When the V_Br^{0} defect in Ag2RhBr6 (space group P-31m, #162) (periodic cell with 27 atoms) is calculated with DFT-LDA, the N(E) within ~0.4 eV of EF is 0.659 states/eV per atom.
We ran LAK on the Bi_Au defect in δ-AuSn (space group P63/mmc, #194) (substituted fraction x = 1/16) and found that its N(E) within ~0.4 eV of EF is 0.366 states/eV per atom.
When the V_Ga^{0} defect (next to 2 Ag, 8 Ga and 2 Sn) in AgGa6Sn (space group P4/mmm, #123) (periodic cell with 32 atoms) is calculated with HSE06 hybrid DFT, the N(E) within ~0.4 eV of EF is 0.369 states/eV per atom.
When Pt6Ga8Si (space group R-3, #148) is calculated with DFT (PBEsol), the N(E) within ~0.4 eV of EF is 0.212 states/eV per atom.
We ran r2SCAN+SOC on SrRh2SiGe (space group I4mm) and found that its N(E) within ~0.4 eV of EF is 0.321 states/eV per atom.
We ran r2SCAN meta-GGA on a neutral Te vacancy (site 1 of 3) in In8Te3Se2S3 (space group Cm) (48-atom cell) and found that its N(E) within ~0.4 eV of EF is 0.291 states/eV per atom.
We ran DFT-LDA on a neutral La vacancy (next to 3 Sb and 3 Te) in La8SnSb3Te4 (space group R-3m) (32-atom cell) and found that its N(E) within ~0.4 eV of EF is 0.281 states/eV per atom.
We ran r2SCAN+D3(BJ)-ATM on TiSnSb (space group Fddd) and found that its N(E) within ~0.4 eV of EF is 0.575 states/eV per atom.
When the Hg_Ag defect in AgCu2SbSe4 (space group I-42m, #121) (substituted fraction x = 1/4) is calculated with HSE06 hybrid DFT, the N(E) within ~0.4 eV of EF is 0.179 states/eV per atom.
When vanadium on the Re site in tetragonal Ba2CaReO6 (substituted fraction x = 1/4) is calculated with DFT (PBEsol), the N(E) within ~0.4 eV of EF is 0.338 states/eV per atom.
When Cd2ZrScBi2 (space group P-4m2, #115) is calculated with SCAN, the N(E) within ~0.4 eV of EF is 0.570 states/eV per atom.
We ran r2SCAN+SOC on the Zn_Al defect in Ti2Al (space group I4/mmm, #139) (substituted fraction x = 1/9) and found that its N(E) within ~0.4 eV of EF is 0.736 states/eV per atom.
When L12 TaRh3 (space group Pm-3m) is calculated with DFT (PBEsol), the N(E) within ~0.4 eV of EF is 0.613 states/eV per atom.
We ran BEEF-vdW on the Ta_Y defect in YPt2Cu (space group I4/mmm, #139) (substituted fraction x = 1/8) and found that its N(E) within ~0.4 eV of EF is 0.354 states/eV per atom.
We ran r2SCAN+rVV10 on the As_Si defect in CaRhSi (space group P4/nmm, #129) (substituted fraction x = 1/8) and found that its N(E) within ~0.4 eV of EF is 0.479 states/eV per atom.
When the Mg_Y^{0} defect in Mg4YPt2 (space group P42/mnm, #136) (periodic cell with 28 atoms) is calculated with mBEEF, the N(E) within ~0.4 eV of EF is 0.451 states/eV per atom.